{"formula": "trigonal CoNi2Si6 (cobalt nickel silicide)", "sg": "P-3m1", "xc": "GGA-PBEsol", "density of states within about 0.4 eV of the Fermi energy [states/eV per atom]": 0.194}
{"formula": "tetragonal PtNiSi (platinum nickel silicide)", "sg": "I-4m2", "case": "neutral Si antisite on the Ni site (Si_Ni), 24-atom supercell, referenced to the pure elements", "xc": "GGA-PBE", "energy of formation [eV]": 1.93}